DFT results

optB86b-vdW predicts that tetragonal Na2TlAgBr4 (P4/mmm, no. 123) has a net spin moment of 0.00 Bohr magnetons per atom.

r²SCAN+rVV10 predicts that orthorhombic AgNO2 (Imm2, no. 44) has a net spin moment of 0.00 Bohr magnetons per atom.

r2SCAN meta-GGA predicts that KNaAl2O4 (I-4) has a net spin moment of 0.00 Bohr magnetons per atom.

r²SCAN+rVV10 predicts that rhombohedral Li5Hg3 (R-3m, no. 166) has a net spin moment of 0.00 Bohr magnetons per atom.

r2SCAN meta-GGA gives FeInN2 (Pna21) a net spin moment of 0.00 Bohr magnetons per atom.

r2SCAN meta-GGA predicts that tetragonal Cu3TaPdTe4 (P-42m, no. 111) has a net spin moment of 0.00 Bohr magnetons per atom.

r2SCAN meta-GGA gives FeRh3 (Pm-3m) a net spin moment of 0.00 Bohr magnetons per atom.

r2SCAN meta-GGA gives tetragonal Ta2Nb3 (I4/mmm, no. 139) a net spin moment of 0.00 Bohr magnetons per atom.

DFT-LDA predicts that trigonal Tc (P-3m1, no. 164) has a net spin moment of 0.00 Bohr magnetons per atom.

r2SCAN meta-GGA gives tetragonal CaRhGeH (P4/nmm, no. 129) a net spin moment of 0.00 Bohr magnetons per atom.

r²SCAN+rVV10 gives triclinic Si4(OH)5F11 (P1, no. 1) a net spin moment of 0.00 Bohr magnetons per atom.

r2SCAN meta-GGA predicts that orthorhombic Hf3Mo2ReGe3 (Amm2, no. 38) (remark: the magnetic order is undecided) has a net spin moment of 0.08 Bohr magnetons per atom.